First-principles data

When the entrance-channel complex of the gas-phase Al(C₂H₅)₂(CH₃) + Zn(C₂H₅)₂ → Al(C₂H₅)₃ + Zn(C₂H₅)(CH₃) exchange reaction (singlet) is calculated with ωB97X-D3(BJ), the Zn–C separation for the bond created by the reaction is 2.74 Å and the Mayer bond order (MBO) of the Zn–C bond created during the reaction is 0.09.